Task: estimate the r²SCAN result for a dilute substitutional F impurity at the N site in rock-salt HfN.
Answer: strongest solute–vacancy binding energy among neighboring sites 0.92 eV

Q: What does r²SCAN give for a dilute substitutional Ba impurity at the Ta site in anti-CdI2-type Ta2C?
A: The strongest solute–vacancy binding energy among neighboring sites is 4.03 eV.